- trigonal Sr3Pb3N2Bi2 [No. 164], (2,2) superlattice: r2SCAN meta-GGA ρ_calc 7.825 g/cm3, mean nearest-neighbour distance 2.692 Å, unit-cell edge length a 7.175 Å, cell parameter along the c axis 12.66 Å, avg. distance from Sr to its 2 NNs 2.561 Å, avg. distance from Pb to its 2 NNs 2.455 Å